Computed values

## Ce1 Ni1 [No. 63]
r2SCAN results
position of the reflectivity dip: 560 nm
reflectance at the dip minimum: 54 %

## Al4 La1 Rh1 [No. 51]
r2SCAN results
Rh–Al nearest-neighbor distance: 2.36 Å
La–Rh nearest-neighbor distance: 3.05 Å

## Rb7Au3O2 [I4/mmm]
r2SCAN results
electron effective mass: 0.57 mₑ

## Zr4Ni3Al16 [P4/mmm]
r2SCAN results
Bader volume averaged over Zr sites: 16.2 Å3
Bader volume averaged over Ni sites: 26.8 Å3
Bader volume averaged over Al sites: 14.2 Å3